First-principles data

r²SCAN+D3(BJ) gives Sn4TiS4Se6 (space group P3m1) (remark: doubtful) an electron effective mass of 0.38 mₑ.